First-principles data

| formula | symmetry | case | theory | remark | result |
|---|---|---|---|---|---|
| Rb2ZnCdAs2 | P-4m2 | - | LDA | - | density of states within about 0.2 eV of the Fermi level 0.068 states/eV per atom |
| Ba2DyBiO6 | Fm-3m | at 2 GPa | GGA-PBEsol | doubtful: the average over energy may be far from the value at the Fermi level itself, and can even change the other way | density of states within about 0.2 eV of the Fermi level 0.345 states/eV per atom |
| YCoIn₅ | P4/mmm, #123 | - | WC | - | density of states within about 0.2 eV of the Fermi level 0.363 states/eV per atom |
| Ta7In | Cmmm | at 9 GPa | HSE | - | density of states within about 0.2 eV of the Fermi level 0.561 states/eV per atom |
| Ag₄NpO₅ | I4/m, #87 | - | HSE | - | density of states within about 0.2 eV of the Fermi level 0.067 states/eV per atom |
| HfMnCoRh | F-43m | +1% uniaxial strain along [001] | WC | - | density of states within about 0.2 eV of the Fermi level 0.485 states/eV per atom; mean Fermi velocity 3.325 10⁵ m/s; spin polarisation near the Fermi level 27.64 %; largest spin moment on one atom 3.603 μB |
| MoW3 | Cmcm | on the lattice of MoCr3 | GGA-PBEsol | - | density of states within about 0.2 eV of the Fermi level 0.493 states/eV per atom |
| NiCu₃InBi | P3m1, #156 | - | revTPSS | - | density of states within about 0.2 eV of the Fermi level 0.426 states/eV per atom |
| Fe₃Al₃Si | R-3m, #166 | - | HSE | - | density of states within about 0.2 eV of the Fermi level 0.230 states/eV per atom; shear modulus (Hill average) 129.5 GPa; Young's modulus (Hill average) 316.2 GPa; elastic constant C11 371.0 GPa; elastic constant C12 108.9 GPa; elastic constant C13 99.82 GPa |
| Hf₂TiW₃C₂ | P3m1, #156 | +2.25% equibiaxial strain in (0001) | vdW-DF-cx | - | density of states within about 0.2 eV of the Fermi level 0.990 states/eV per atom |
| delta-Pd₂Al₃ | P-3m1, #164 | - | TPSS | - | density of states within about 0.2 eV of the Fermi level 0.237 states/eV per atom |
| Au₂Pb₃ | P6₃/mmc, #194 | +1% (0001) biaxial strain, out-of-plane dimension fixed | vdW-DF | - | density of states within about 0.2 eV of the Fermi level 0.555 states/eV per atom; energy relative to the unstrained cell 2.347 meV/atom; mean in-plane stress, positive in tension 1.001 GPa |
| Ni3Sn | Fm-3m | - | HSE | - | density of states within about 0.2 eV of the Fermi level 0.431 states/eV per atom; mean Fermi velocity 7.719 10⁵ m/s |
| Fe3CoNi4 | C2/m | on the lattice of Fe3CoPd4 | r²SCAN | - | density of states within about 0.2 eV of the Fermi level 0.751 states/eV per atom; spin polarisation near the Fermi level -63.34 %; largest spin moment on one atom 3.191 μB |
| TiRuRhTl | F-43m, #216 | - | LDA | - | density of states within about 0.2 eV of the Fermi level 0.185 states/eV per atom; mean Fermi velocity 3.545 10⁵ m/s; shear modulus (Hill average) 73.95 GPa; Young's modulus (Hill average) 199.2 GPa; elastic constant C11 294.7 GPa; elastic constant C12 177.2 GPa |
| Co₄Pd₃ | C2/m, #12 | spin-polarized, FM | BEEF-vdW | - | density of states within about 0.2 eV of the Fermi level 0.928 states/eV per atom; spin polarisation near the Fermi level -73.08 %; largest spin moment on one atom 1.817 μB |
| In₃GaBi₄ | R-3m, #166 | - | MGGAC | - | density of states within about 0.2 eV of the Fermi level 0.603 states/eV per atom |
| KNdO₂ | R-3m, #166 | - | PBEsol+SOC | - | density of states within about 0.2 eV of the Fermi level 1.151 states/eV per atom; largest spin moment on one atom 2.802 μB; largest orbital moment on one atom, in size 1.627 μB |
| Mg₃Y₃RhAgZn | P-6, #174 | - | GGA-PBEsol | doubtful | density of states within about 0.2 eV of the Fermi level 0.801 states/eV per atom |
| face-centered cubic tungsten | - | - | optB88-vdW | - | density of states within about 0.2 eV of the Fermi level 1.318 states/eV per atom; mean Fermi velocity 4.650 10⁵ m/s |
| Ge₇Sn | P-43m, #215 | - | optB88-vdW | - | density of states within about 0.2 eV of the Fermi level 0.051 states/eV per atom |
| W₅Al | C2/m, #12 | - | r²SCAN | - | density of states within about 0.2 eV of the Fermi level 0.506 states/eV per atom; shear modulus (Hill average) 130.4 GPa; Young's modulus (Hill average) 337.0 GPa; Poisson's ratio (Hill average) 0.292; longitudinal speed of sound in a polycrystal 5.157 km/s; transverse speed of sound in a polycrystal 2.797 km/s |
| Mn₂CoPb | F-43m, #216 | - | rev-vdW-DF2+SOC | - | density of states within about 0.2 eV of the Fermi level 1.212 states/eV per atom; largest spin moment on one atom 3.352 μB; largest orbital moment on one atom, in size 0.077 μB |
| GeS (germanium monosulfide) | Imma, #74 | under an applied pressure of 6 GPa | PBEsol+D3(BJ)+SOC | - | density of states within about 0.2 eV of the Fermi level 0.056 states/eV per atom |